Simulation summary

* alpha-Ti (No. 194), under biaxial strain of -1.6% in the (0001) plane: r2SCAN lowest optical phonon at the zone centre (negative if imaginary) 143.4 cm⁻¹
* cubic intermetallic Fe5Pt3 (No. 229): MACE-MPA-0 (machine-learned potential) lowest optical phonon at the zone centre (negative if imaginary) -35.24 cm⁻¹
* rhombohedral potassium mercury arsenide (K4HgAs2) (No. 166): PET-MAD-S 1.6+D3(BJ) (machine-learned potential) lowest optical phonon at the zone centre (negative if imaginary) 33.91 cm⁻¹
* tetragonal ordered Hf0.5Zr0.5O2 (No. 113): PBE lowest optical phonon at the zone centre (negative if imaginary) 93.40 cm⁻¹, mean electronic relative permittivity 4.870, long-wavelength refractive index (mean over directions) 2.207, birefringence (extraordinary less ordinary index) 0.140
* tetragonal tungsten oxide (WO3) (No. 113), +0.5% [110] uniaxial strain: MACE-MPA-0 (machine-learned potential) lowest optical phonon at the zone centre (negative if imaginary) 23.16 cm⁻¹
* trigonal ordered Si0.5Ge0.5 (No. 156): PBE lowest optical phonon at the zone centre (negative if imaginary) 55.28 cm⁻¹
* hexagonal vanadium carbide (VC) (No. 187), under biaxial strain of +1% in the (0001) plane: MACE-MPA-0 (machine-learned potential) lowest optical phonon at the zone centre (negative if imaginary) 455.8 cm⁻¹
* orthorhombic InGaAsBi (No. 25): PBEsol lowest optical phonon at the zone centre (negative if imaginary) 29.12 cm⁻¹
* tetragonal gallium aluminum nitride (GaAl2N3) (No. 119): PBEsol+D3(BJ) lowest optical phonon at the zone centre (negative if imaginary) 208.1 cm⁻¹
* marcasite RuP2, [100] axis strained by +3%, remaining dimensions unchanged: MACE-MPA-0+D3(BJ) (machine-learned potential) lowest optical phonon at the zone centre (negative if imaginary) 145.9 cm⁻¹
* antifluorite Li2O, under biaxial strain of +2.4% in the (110) plane: WC lowest optical phonon at the zone centre (negative if imaginary) 383.1 cm⁻¹
* orthorhombic ScCuOSe (No. 25): MACE-MPA-0 (machine-learned potential) lowest optical phonon at the zone centre (negative if imaginary) 98.62 cm⁻¹
* calcite-type ZnCO3, -1.2% [0001] uniaxial strain: PET-MAD-S 1.6 (machine-learned potential) lowest optical phonon at the zone centre (negative if imaginary) 144.1 cm⁻¹
* monoclinic ordered CoNiSi0.5Ge1.5 (No. 6): PET-OMat-S (machine-learned potential) lowest optical phonon at the zone centre (negative if imaginary) 114.9 cm⁻¹
* tetragonal intermetallic PdAg3 (No. 139), +3% [001] uniaxial strain: PET-OMat-S (machine-learned potential) lowest optical phonon at the zone centre (negative if imaginary) 108.1 cm⁻¹
* rhombohedral chromium tin oxide (CrSnO3) (No. 146): PET-OMat-S (machine-learned potential) (remark: not the ground state) lowest optical phonon at the zone centre (negative if imaginary) 97.77 cm⁻¹
* delta-WN (P-6m2), -1% biaxial strain in the (11-20) plane: PBE lowest optical phonon at the zone centre (negative if imaginary) 471.4 cm⁻¹
* CdZnSeTe (Pmm2), -2.4% biaxial strain in the (100) plane: Stillinger-Weber (force field) lowest optical phonon at the zone centre (negative if imaginary) 95.40 cm⁻¹
* orthorhombic magnesium zinc selenide (MgZn2Se3) (No. 71): PET-OMAD-S (machine-learned potential) lowest optical phonon at the zone centre (negative if imaginary) 43.65 cm⁻¹
* C, sheet, +2.4% in-plane uniaxial strain perpendicular to the shortest lattice vector: PBEsol lowest optical phonon at the zone centre (negative if imaginary) 875.6 cm⁻¹
* cubic ordered Cs0.25K0.75 (No. 225): PBE lowest optical phonon at the zone centre (negative if imaginary) 46.53 cm⁻¹
* monoclinic Al3Ga3P2As4 (No. 8): GFN1-xTB (tight binding) lowest optical phonon at the zone centre (negative if imaginary) 50.76 cm⁻¹
* orthorhombic AsNbO4 (No. 65): MACE-MPA-0 (machine-learned potential) lowest optical phonon at the zone centre (negative if imaginary) -223.6 cm⁻¹
* trigonal CV2 (No. 164), under biaxial strain of +1.5% in the (0001) plane: GFN1-xTB (tight binding) lowest optical phonon at the zone centre (negative if imaginary) 146.1 cm⁻¹